TiNb3 (Fm-3m), neutral Nb vacancy (next to 8 Nb), 32-atom cell, Ti-rich by PBEsol (remark: doubtful) => formation energy 1.82 eV
La4CoBi2 (I4/mmm), (100) surface, 12.4 Å film by r2SCAN => surface energy 0.73 J/m²
Ba$_{2}$Sc$_{2}$O$_{5}$ (barium scandium oxide) (#123) by HSE06 => calculated widest gap near the Fermi level 2.976 eV, calculated gap between filled and empty levels 2.976 eV
ScNi4Pt (Cmmm) by MACE-MPA-0 (machine-learned potential) => formation energy -0.38 eV per atom
CrB-type ScSi(100) slab (#63), 4.0 Å film by r2SCAN+D3(BJ)-ATM => surface energy 2.08 J/m²
CuGeP2, (110) film, about 8 Å thick (on the ordered crystal's own axes) by r2SCAN => work function 5.13 eV
ZrTa$_{2}$WC$_{4}$ (zirconium tantalum tungsten carbide), (11-20) film, about 8 Å thick, with Hf for the outermost Ta by MS-PBEl => calculated band gap 0.00 eV
In$_{5}$AgS$_{4}$Se$_{4}$ (#111), $\mathrm{As_{Se}}$, 1 in 8 by r2SCAN => lattice constant a 5.709 Å, lattice constant c 11.78 Å, mean distance from the doped site to its 3 nearest neighbours 2.572 Å, change in volume per atom -0.626 %
In$_{2}$TlRbI$_{3}$Cl (#6) by mBEEF => electron effective mass 0.48 electron masses
intermetallic MgHfZn, (100) film, about 8 Å thick, with Cd for the outermost Mg by HSE12s (remark: doubtful: this k-mesh is coarse for a metal) => work function 3.64 eV
TaSn4Se10 (P-3m1), Te substituting for Se (site 2 of 5), 1 in 30 by LDA (remark: doubtful) => density of states within about 0.4 eV of the Fermi level 0.228 states/eV per atom
intermetallic WCr$_{4}$ (#87), $\mathrm{W_{Cr}}$ (q = 0), 25-atom cell by r2SCAN-L => density of states within about 0.4 eV of the Fermi level 0.736 states/eV per atom
Si4Ge3Sn (Pmm2), neutral Ge vacancy (site 1 of 2), 32-atom cell, from the pure elements by MACE-MPA-0 (machine-learned potential) => formation energy 1.18 eV
Sb$_{2}$SSe$_{2}$ (#160), sheet, 1 layer by HSE06+BSE => binding energy of the lowest direct exciton 0.280 eV, energy of the lowest bright exciton 1.380 eV
Fe8Al2Si (C2/m) by PBEsol (remark: without LO-TO splitting) => highest zone-center phonon 389 cm⁻¹
CoUPbBaO$_{6}$ (#216) by OFR2 => magnetic moment 0.10 μB per atom
Hf4Ni3P8 (P-4m2), Te substituting for P (site 3 of 4), 12.5% Te by r2SCAN => lattice constant a 3.607 Å, lattice constant c 18.12 Å, mean distance from the doped site to its 2 nearest neighbours 2.516 Å, change in volume per atom 6.381 %
Y$_{3}$AlN (yttrium aluminum nitride) (#63) by HSEsol => density of states within about 0.4 eV of the Fermi level 0.554 states/eV per atom
alpha-UO3 (P-3m1), (10-10) surface, 13.0 Å film by PBEsol => ionization energy 7.40 eV
orthorhombic Al$_{6}$Mn, $\mathrm{As_{Mn}}$, 1 in 4 by r2SCAN => lattice constant a 7.566 Å, lattice constant b 6.609 Å, lattice constant c 8.698 Å, mean distance from the doped site to its 10 nearest neighbours 2.785 Å, change in volume per atom 3.944 %
MnPt$_{2}$O$_{6}$ (manganese platinum oxide) (#162) by r2SCAN+rVV10 => elastic constant C33 51.69 GPa, elastic constant C44 20.96 GPa, largest spin moment on one atom 2.961 μB, Poisson's ratio (Hill average) 0.237
Pt$_{4}$TiSe$_{8}$Te$_{2}$ (#156), $\mathrm{Ti_{Pt}}$ (q = 0) (site 4 of 4), 45-atom cell by PBEsol => density of states within about 0.4 eV of the Fermi level 0.466 states/eV per atom, net spin moment of the cell 0.000 μB, largest spin moment on one atom 0.000 μB
BiTe$_{2}$Br$_{4}$ (#2), sheet, 2 layers by LDA => ionization energy 6.75 eV
intermetallic CoPt$_{3}$Ni$_{2}$ (#12) by EAM (force field) => volume 12.7 Å³ per atom
Ga$_{2}$GeSe(110) slab (#122), 10.1 Å film by HISS => calculated smallest direct gap 1.653 eV
BaGeOsO$_{6}$ (#149) by PBEsol => volume 14.3 Å³ per atom
Ta2MoAlN2 (P4/nmm), neutral C interstitial, 48-atom cell, from the pure elements by PET-MAD-S 1.6 (machine-learned potential) => formation energy 0.97 eV
Cs$_{2}$BaCd$_{2}$Te$_{4}$ (cesium barium cadmium telluride) (#12), (010) facet, 4.7 Å film by PBEsol => electron affinity 2.31 eV
intermetallic Sc$_{8}$CdGa$_{23}$ (#123) by rMS-RPBEl => density of states within about 0.4 eV of the Fermi level 0.345 states/eV per atom
Ti$_{3}$Ni$_{2}$Si$_{3}$ (titanium nickel silicide) (#63) by HSE06 => density of states within about 0.4 eV of the Fermi level 0.424 states/eV per atom
hexagonal Cu$_{3}$P by WC (remark: doubtful: it includes the strain energy of another functional's geometry) => formation energy -0.05 eV per atom; vs expt.: formation enthalpy = -32 kcal/mol
OsCs$_{2}$O$_{2}$Cl$_{4}$(100) slab (#139), 3.6 Å film by HSE06 => calculated smallest direct gap 3.521 eV